| formula | symmetry | method | remark | enthalpy of formation [eV/atom] |
|---|---|---|---|---|
| AuAlSe2 | I-42d | PET-OMAD-S (machine-learned potential) | - | -0.4 |
| MgCdZnO3 | C2/m | r2SCAN | - | -1.9 |
| CdAlInO4 | Imma | PBEsol+D3 | doubtful: it includes the strain energy of another functional's geometry | -2.0 |
| Ti8NiIrCo2 | I4/mmm | PBEsol | - | -0.4 |
| monoclinic HgIn2PbCl4 | C2/m, No. 12 | GAM | doubtful: it includes the strain energy of another functional's geometry | -0.9 |
| Na4LiRuO4 | C2 | r2SCAN | - | -1.5 |
| orthorhombic Pb2CdS3 | Imm2, No. 44 | r2SCAN | - | -0.7 |
| tetragonal TaNi2AlGe2 | I4mm, No. 107 | BEEF-vdW | - | -0.2 |
| monoclinic ZrTi2Pt2NiGe3 | Cm, No. 8 | MACE-MPA-0 (machine-learned potential) | - | -0.8 |
| tetragonal NaAgGaAlO4 | I-4, No. 82 | RPA@r2SCAN | doubtful: it includes the strain energy of another functional's geometry | -2.1 |
| LiScTi2O6 | Pmc21 | PBEsol | - | -3.2 |
| Y6Ga6SeS2 | C2/m | PET-MAD-S 1.6 (machine-learned potential) | - | -1.4 |
| orthorhombic K2Au2ZrTe4 | C222, No. 21 | HSE06 | - | -0.9 |
| Zn5In2Se8 | I-4m2 | PET-OMAD-S+D3(BJ) (machine-learned potential) | - | -0.5 |
| trigonal ZrMo2SiC4 | P3m1, No. 156 | AM05 | doubtful: it includes the strain energy of another functional's geometry | 0.1 |
| orthorhombic BaCu2P4 | Fddd, No. 70 | PET-OMAD-S (machine-learned potential) | - | -0.5 |
| monoclinic La5Y3Bi4As2Te2 | Cm, No. 8 | HSE06 | - | -1.5 |
| irarsite (IrAsS) | P213 | r2SCAN | - | -0.7 |
| Ni7PdSe8 | P-3m1 | r2SCAN | - | -0.3 |
| rhombohedral MgNi4P2 | R-3m, No. 166 | PBEsol | - | -0.5 |
| monoclinic MgSc5Cu4Ni2 | Cm, No. 8 | r2SCAN+rVV10 | doubtful: it includes the strain energy of another functional's geometry | -0.3 |
| monoclinic Zr5Ru | C2/m, No. 12 | HSE06 | doubtful: it includes the strain energy of another functional's geometry | -0.2 |
| hexagonal YZrCu2Ga2 | P-6m2, No. 187 | r2SCAN | - | -0.5 |
| Pd4P | I41/a | r2SCAN+SOC | doubtful: it includes the strain energy of another functional's geometry | -0.4 |
| monoclinic RbMn3Cr2S8 | C2/m, No. 12 | PBEsol | - | -0.8 |
| tetragonal LaAu2ZnGa | I-4m2, No. 119 | r2SCAN | - | -0.7 |
| Ti5V3Al2N6 | P3m1 | PBEsol | - | -1.4 |
| CoNiCu2 | R-3m | HSE06 | doubtful: it includes the strain energy of another functional's geometry | 0.0 |
| Cd3Zn3Te2S2Se2 | Cm | PBEsol | - | -0.5 |
| orthorhombic TaNiTe2 | Pmna, No. 53 | r2SCAN+rVV10 | - | -0.4 |
| tetragonal Cu2ZnGeTe4 | I-4, No. 82 | PET-MAD-S 1.6 (machine-learned potential) | - | -0.2 |
| monoclinic CoPdAu2Sn4 | C2/m, No. 12 | PBEsol | - | -0.3 |